Calculated properties

[optB88-vdW] Rb3Cl2I in P-6m2, in the K3Cl2I lattice: calculated smallest direct gap = 3.621 eV
[GGA-PBEsol] SnSi2Ge3 in Imm2: calculated smallest direct gap = 0.501 eV
[LDA] ScGaAl2N4 (scandium gallium aluminum nitride) in P-42m, +0.75% shear deformation between [001] and [100]: calculated smallest direct gap = 3.514 eV
[revPBE] Ga2Al2SnO8 in C2/m, +2% uniaxial strain along [001]: calculated smallest direct gap = 2.179 eV